First-principles data

Task: estimate the r2SCAN result for La5Rh3Al2 [I213].
Answer: magnetisation 0.061 T and spin polarisation at Fermi level 14 %

Q: What does r2SCAN+rVV10 give for K2TeSe4 [C2/m]?
A: The nearest neighbours (Se–Se) is 2.39 Å, the nearest neighbours (Te–Se) is 2.83 Å and the nearest neighbours (K–Se) is 3.34 Å.

Task: estimate the r2SCAN result for Ag2AuV3S6 [P-62m].
Answer: states at the Fermi level per eV per atom of its element (Ag 4d) 0.002, states at the Fermi level per eV per atom of its element (Au 5d) 0.005, states at the Fermi level per eV per atom of its element (V 3d) 0.20 and states at the Fermi level per eV per atom of its element (S 3p) 0.015

Task: estimate the r2SCAN + SOC result for K3Na3VCl8 [R-3m].
Answer: orbital moments (spins along c, V) -0.025 μB and orbital moments (spins along a, V) -0.024 μB

Task: estimate the r2SCAN result for CuAlF6 [R-3].
Answer: shear modulus 59.0 GPa, Young's modulus 131 GPa, Poisson ratio 0.11, density 3.99 g/cm³, hydrostatic bulk modulus 50.3 GPa and universal anisotropy index 2.1

Q: What does r2SCAN + SOC give for Tl2PbCl2F2 [I4/mmm]?
A: The valence spin splitting is 0.00 meV, the valence spin splitting coefficient α is 0.00 eV Å, the conduction spin splitting is 0.00 meV and the conduction spin splitting coefficient α is 0.00 eV Å.

Q: What does r2SCAN give for V2Ni3Ga [Cmmm]?
A: The Curie temperature is 377 K, the mean field temperature is 474 K, the Curie Weiss temperature is 474 K and the magnon bandwidth is 241 meV.

Task: estimate the r2SCAN result for MgSO4·H2O [C2/c].
Answer: quadrupole coupling size (H) 0.217 MHz, highest NQR line (H) 0.167 MHz, field gradient Vzz (S) -1.13 ×10²¹ V/m², field gradient's asymmetry (S) 0.97, quadrupole coupling size (S) 1.90 MHz and highest NQR line (S) 1.09 MHz

Task: estimate the HSE06 result for C8H5BF3IO4 [P-1].
Answer: computed band gap 4.34 eV

Q: What does r2SCAN give for Ca2Ni3PdGe4 [P-4m2]?
A: The volume is 16.7 Å³ per atom.

Task: estimate the r2SCAN result for YMgAgAl [F-43m].
Answer: permittivity at 633 nm (ε1) -1.5 and permittivity at 633 nm (ε2) 14

Q: What does r2SCAN+rVV10 give for C10H8N2O8 [P21/c]?
A: The bulk modulus is 24 GPa.

Task: estimate the r2SCAN result for Mn2Ti3S8 [C2/m].
Answer: shear modulus 30.9 GPa, Young's modulus 78.7 GPa, Poisson ratio 0.27, density 3.42 g/cm³, hydrostatic bulk modulus 49.9 GPa and universal anisotropy index 1.7

Q: What does r2SCAN+U give for AgCuPu2O8 [P-1]?
A: The energy above hull is 157 meV/atom and the density is 8.43 g/cm³.

Q: What does r2SCAN give for LaRh2GaSi [I4mm]?
A: The field gradient Vzz (La) is -12.1 ×10²¹ V/m², the field gradient's asymmetry (La) is 0.00, the quadrupole coupling size (La) is 60.1 MHz, the highest NQR line (La) is 12.9 MHz, the field gradient Vzz (Rh) is 0.50 ×10²¹ V/m² and the field gradient's asymmetry (Rh) is 0.05.

Q: What does r2SCAN give for CaPt2Au3 [P6/mmm]?
A: The plasma frequency is 5.13 eV, the rms Fermi velocity is 8.27 ×10⁵ m/s, the resistivity times mean free path is 16.2 ×10⁻¹⁶ Ω m², the lowest plasma frequency is 4.87 eV, the highest plasma frequency is 5.62 eV and the resistivity times mean free path along best axis is 13.9 ×10⁻¹⁶ Ω m².